First-principles data

When BaMg2Au (Cmcm) is calculated with HSE06 hybrid DFT, the calculated band gap is 0.00 eV.

When the (101) surface of LaAgF4 (P4/mmm) (slab thickness = 6.6 Å) is calculated with HISS, the calculated band gap is 5.84 eV.

We ran r2SCAN meta-GGA on Al4Ti3O12 (R-3) and found that its calculated band gap is 3.05 eV.

When Cd2ZnTe3 (Cc) is calculated with DFT (PBEsol), the calculated band gap is 0.79 eV.

When AgZn2GaO4 (I-42m) is calculated with DFT (PBEsol), the calculated band gap is 0.00 eV.

When the (010) surface of Ca2AlBiO6 (P2_1/c) (slab thickness = 11.1 Å) is calculated with HSEsol, the calculated band gap is 1.98 eV.

We ran vdW-DF3-opt1 on the (110) surface of WRu2Zn (P4/mmm) (slab thickness = 8.6 Å) and found that its calculated band gap is 0.00 eV.

We ran r2SCAN meta-GGA on the (010) surface of V2TiMoO8 (Immm) (slab thickness = 9.8 Å) and found that its calculated band gap is 0.00 eV.

We ran HSEsol on the (110) surface of FeRh5Ga4 (P4/mmm) (slab thickness = 8.4 Å) and found that its calculated band gap is 0.00 eV.

When the (100) surface of TlHfS2F (P2_1/m) (slab thickness = 15.0 Å) is calculated with HSE06 hybrid DFT, the calculated band gap is 2.33 eV.

When the (001) surface of Pb2O3 (P21/c) (14.4 Å film) is calculated with HSE06 hybrid DFT, the calculated band gap is 2.04 eV.

We ran HSE06 hybrid DFT on the (110) surface of SrPtO3 (Cmcm) (slab thickness = 6.1 Å) and found that its calculated band gap is 1.38 eV.